First-principles data

ordered TaMo1.5W1.5 (Pmmm, no. 47), m/n superlattice, m = 1, n = 1 by DFT (r2SCAN) → formation energy from the elements -0.11 eV atom⁻¹
LaYFe2C4 (lanthanum yttrium iron carbide) (P1, no. 1), m/n superlattice, m = 2, n = 2 by hybrid DFT (HSE06) → magnetization M 0.39 Bohr magnetons per atom
Cd2MgSe2Te (Imm2, no. 44) by DFT (LDA) → computed band gap 0.70 eV
intermetallic Ta2WTi (P4/mmm, no. 123) by DFT (LDA) → computed band gap 0.00 eV
cesium dichlorobromide (R-3m, no. 166) by PBEsol+D3 → computed band gap 2.34 eV
SrMg2CuIn (I4mm) by hybrid DFT (HSE06) → computed band gap 0.00 eV
WMoRuRh (P4mm), 3 + 3 superlattice by DFT (LDA) (remark: doubtful: it includes the strain energy of another functional's geometry) → formation energy from the elements -0.06 eV atom⁻¹
CdSSe2 (C2/m, no. 12) by SevenNet-0 (machine-learned potential) → θD from the mean sound velocity 166.6 K